Computed values

At the PBE0-D3(BJ)//ωB97X-D3(BJ) level, the gas-phase reaction e + Ru(O)H2 → RuH2⁺ + O + 2e with rearrangement of the fragment ion (remark: not checked against measurements) shows a thermochemical threshold at 0 K of 12.39 eV. According to B2GP-PLYP-D3(BJ)//ωB97X-D3(BJ), the gas-phase ion-pair formation e⁻ + WO2Br → WO2⁺ + Br⁻ + e⁻ (remark: not checked against measurements) has a thermochemical threshold at 0 K of 9.66 eV. According to ωB97M-V//ωB97X-D3(BJ), the gas-phase dissociative electron attachment e⁻ + Co(MeCp)(CO)2 → Co(CO)2 + MeCp⁻ (remark: not checked against measurements) has a thermochemical threshold at 0 K of 1.70 eV. According to ωB97M-V//ωB97X-D3(BJ), the gas-phase ion-pair formation e⁻ + ZnEt(SMe) → ZnEt⁺ + SMe⁻ + e⁻ (remark: not checked against measurements) has a thermochemical threshold at 0 K of 8.51 eV. According to ωB97M-V//ωB97X-D3(BJ), the gas-phase dissociative ionization e⁻ + PH2F → PH2 + F⁺ + 2 e⁻ (remark: not checked against measurements) has a thermochemical threshold at 0 K of 22.22 eV. At the r2SCAN-D4//ωB97X-D3(BJ) level, the gas-phase dissociative ionization e⁻ + GaMe2(PH3) → GaMe2⁺ + PH3 + 2 e⁻ (remark: not checked against measurements) shows a thermochemical threshold at 0 K of 6.40 eV. At the B2GP-PLYP-D3(BJ)//ωB97X-D3(BJ) level, the gas-phase ion-pair formation e⁻ + GeEtCl → GeEt⁺ + Cl⁻ + e⁻ (remark: not checked against measurements) shows a thermochemical threshold at 0 K of 7.45 eV. According to r2SCAN-D4//ωB97X-D3(BJ), the gas-phase ion-pair formation e⁻ + LaH(NHMe)2 → La(NHMe)2⁺ (rearranged) + H⁻ + e⁻ (remark: not checked against measurements) has a thermochemical threshold at 0 K of 6.76 eV. According to PBE0-D3(BJ)//ωB97X-D3(BJ), the gas-phase dissociative electron attachment e⁻ + ZnF(acac) → Zn(acac) + F⁻ (acac: acetylacetonato) (remark: not checked against measurements) has a thermochemical threshold at 0 K of 1.95 eV. According to CCSD(T)//ωB97X-D3(BJ), the gas-phase dissociative electron attachment e⁻ + Si(OMe) → Si + OCH3⁻ (remark: not checked against measurements) has a thermochemical threshold at 0 K of 3.00 eV. At the r2SCAN-D4//ωB97X-D3(BJ) level, the gas-phase dissociative ionization e⁻ + TiCl2(OEt) → TiCl2 + OEt⁺ (rearranged) + 2 e⁻ (remark: not checked against measurements) shows a thermochemical threshold at 0 K of 11.01 eV. At the CCSD(T)//ωB97X-D3(BJ) level, dissociative electron ionisation of an isolated GaCl(NH2)2 molecule into GaCl(NH2)⁺, neutral NH2 and 2 outgoing electrons (remark: not checked against measurements) shows a thermochemical threshold at 0 K of 11.30 eV.